Calculated properties

hexagonal HfTa8AlC6 (P-6m2)
functional: MACE-MPA-0 (machine-learned potential)
energy of formation: -0.6 eV/atom